{"formula": "NH₃ adsorbate on the clean (0001) surface of cobalt", "case": "coverage 1.19 per nm², intact", "xc": "rev-vdW-DF2", "minimum N-Co distance between adsorbate N and surface Co [Å]": 2.08}